| Formula | Case | Theory | Remark | ⁹¹Zr nuclear quadrupole coupling constant (NQCC) [MHz] | Site spin magnetisation (Voronoi-cell integration) [electrons] |
|---|---|---|---|---|---|
| monoclinic zirconium oxide | Ta substitutional on Zr adjacent to a Ca substitutional on Zr, charge 0, spin 1/2, about C1 symmetry, nucleus: Zr with 7 O at 2.07 to 2.22 Å, 2.22 Å from the atom with the most spin | r²SCAN on HSE06 geometries | this charge is never the stable one | -29.5 | -0.014 |